Calculated properties

CaAl2O4 (P21/m), Fe substituting for Al (site 1 of 2), 1 in 8 by mBJ → M_tot per cell 3 μB, maximum local spin moment 2.736 μB
BK2NaP2 (C2/m), neutral Va_Na, 36-atom supercell by DFT (LDA) (remark: doubtful) → M_tot per cell 0.202 μB, maximum local spin moment 0.040 μB
Al2CoS4 (I41/amd), Ge_Al, 1 out of 8 by PBEsol+SOC (remark: not the ground state) → M_tot per cell 10.99 μB, maximum local spin moment 2.154 μB, largest magnitude of the atomic orbital moment μL 0.180 μB
MgO5V2 (Cmcm), Cd_V, with 8.33% cadmium by DFT-r2SCAN → M_tot per cell 9 μB, maximum local spin moment 1.003 μB